Simulation summary

In the lab, Cu2Al3 (P-3m1) shows a = 4.106, c = 5.094 Å (τ3).
Task: estimate the DFT-PBE result for Cu2Al3 (space group P-3m1).
Answer: cell parameter a 4.145 Å, unit-cell parameter c 5.047 Å, crystal density 4.600 g/cm³ and average nearest-neighbor distance ⟨dNN⟩ 2.480 Å

Q: What does DFT-PBEsol give for KLaRuO₄ (space group I4mm, tetragonal) (+4.5% isotropic strain within the (001) plane)?
A: The cell parameter a is 4.028 Å, the unit-cell parameter c is 12.17 Å, the crystal density is 5.772 g/cm³, the average nearest-neighbor distance ⟨dNN⟩ is 2.100 Å, the shortest K–X distance (X in the first shell) is 2.422 Å and the longest K bond length in the first coordination shell is 2.868 Å.

Task: estimate the DFT-PBEsol result for Mg4Zn3O7 (space group Cm).
Answer: cell parameter a 13.04 Å, lattice constant b 3.001 Å, unit-cell parameter c 7.338 Å, crystal density 5.053 g/cm³, average nearest-neighbor distance ⟨dNN⟩ 2.104 Å and interaxial angle β in the conventional cell 112.0 °

Task: estimate the DFT-r2SCAN result for HfZrO4 (space group Pc) (-0.8% biaxial strain in the (001) plane).
Answer: cell parameter a 5.027 Å, lattice constant b 5.003 Å, unit-cell parameter c 5.281 Å, crystal density 8.343 g/cm³, average nearest-neighbor distance ⟨dNN⟩ 2.054 Å and shortest O–X distance (X in the first shell) 2.022 Å

When unstrained PbTiO3 (tetragonal perovskite, P4mm) is measured, a = 3.902, c = 4.143 Å. When unstrained PbTiO3 (tetragonal, P4mm) is measured, the density is 7.95 g/cm³ (single crystal, 293 K).
Q: What does DFT-PBEsol give for tetragonal PbTiO₃ (space group P4mm, tetragonal) (-1% uniaxial strain parallel to [001])?
A: The cell parameter a is 3.884 Å, the unit-cell parameter c is 4.164 Å, the crystal density is 8.013 g/cm³, the average nearest-neighbor distance ⟨dNN⟩ is 2.000 Å, the shortest Pb–X distance (X in the first shell) is 2.501 Å and the longest Pb bond length in the first coordination shell is 2.786 Å.

Task: estimate the DFT-PBEsol result for Li2Mn2CoO8 (space group C2/m) (+1% biaxial strain in the (001) plane) (remark: doubtful).
Answer: cell parameter a 9.745 Å, lattice constant b 5.652 Å, unit-cell parameter c 5.867 Å, crystal density 3.928 g/cm³, average nearest-neighbor distance ⟨dNN⟩ 1.857 Å and shortest O–X distance (X in the first shell) 1.825 Å

Q: What does PBE+D3(BJ) give for GaAlB₂N₄ (space group P-6m2, hexagonal) (P = 1 GPa)?
A: The cell parameter a is 2.905 Å, the unit-cell parameter c is 12.04 Å, the crystal density is 3.289 g/cm³, the average nearest-neighbor distance ⟨dNN⟩ is 1.677 Å, the shortest Al–X distance (X in the first shell) is 1.677 Å and the longest Al bond length in the first coordination shell is 1.677 Å.

Q: What does DFT-PBEsol give for Zr₄TaNbMo₂N₈ (space group Fmm2, orthorhombic) (+2% isotropic strain within the (001) plane)?
A: The cell parameter a is 6.166 Å, the lattice constant b is 11.21 Å, the unit-cell parameter c is 10.33 Å, the crystal density is 8.770 g/cm³, the average nearest-neighbor distance ⟨dNN⟩ is 2.211 Å and the shortest Nb–X distance (X in the first shell) is 2.203 Å.

Q: What does DFT (LDA) give for HgZnS₂ (space group P3m1, trigonal) (P = 2 GPa)?
A: The cell parameter a is 3.866 Å, the unit-cell parameter c is 32.50 Å, the crystal density is 6.517 g/cm³, the average nearest-neighbor distance ⟨dNN⟩ is 2.350 Å, the shortest Zn–X distance (X in the first shell) is 2.265 Å and the longest Zn bond length in the first coordination shell is 2.335 Å.

Task: estimate the DFT-PBEsol result for PdNi3Ge2Si2 (space group Pm).
Answer: cell parameter a 5.341 Å, lattice constant b 3.408 Å, unit-cell parameter c 5.785 Å, crystal density 7.631 g/cm³, average nearest-neighbor distance ⟨dNN⟩ 2.327 Å and interaxial angle β in the conventional cell 90.47 °

Q: What does DFT-PBEsol give for Sc₂GaAlN₄ (space group Imm2, orthorhombic)?
A: The cell parameter a is 4.361 Å, the lattice constant b is 4.370 Å, the unit-cell parameter c is 17.10 Å, the crystal density is 4.946 g/cm³, the average nearest-neighbor distance ⟨dNN⟩ is 2.082 Å and the shortest Sc–X distance (X in the first shell) is 2.091 Å.

Q: What does DFT-r2SCAN give for K₂BiAsSnS₆ (space group P3, trigonal)?
A: The cell parameter a is 6.829 Å, the unit-cell parameter c is 7.386 Å, the crystal density is 3.747 g/cm³, the average nearest-neighbor distance ⟨dNN⟩ is 2.566 Å, the shortest As–X distance (X in the first shell) is 2.299 Å and the longest As bond length in the first coordination shell is 2.299 Å.

Q: What does DFT-PBEsol give for Al₂AsSb (space group P-4m2, tetragonal)?
A: The cell parameter a is 4.190 Å, the unit-cell parameter c is 5.927 Å, the crystal density is 4.000 g/cm³ and the average nearest-neighbor distance ⟨dNN⟩ is 2.535 Å.

Q: What does DFT-PBE give for GaAlO3 (space group Cm)?
A: The cell parameter a is 12.22 Å, the lattice constant b is 3.011 Å, the unit-cell parameter c is 5.772 Å, the crystal density is 4.657 g/cm³, the average nearest-neighbor distance ⟨dNN⟩ is 1.842 Å and the interaxial angle β in the conventional cell is 103.8 °.

Task: estimate the DFT-PBE result for TaNbP₂ (space group Imm2, orthorhombic).
Answer: cell parameter a 3.335 Å, lattice constant b 3.349 Å, unit-cell parameter c 11.43 Å, crystal density 8.738 g/cm³ and average nearest-neighbor distance ⟨dNN⟩ 2.537 Å

Task: estimate the DFT-r2SCAN result for TaNbO₄ (space group P2₁/c, monoclinic) (+1.5% uniaxial strain parallel to [100]).
Answer: cell parameter a 5.816 Å, lattice constant b 4.906 Å, unit-cell parameter c 5.748 Å, crystal density 7.912 g/cm³, average nearest-neighbor distance ⟨dNN⟩ 2.007 Å and shortest O–X distance (X in the first shell) 2.004 Å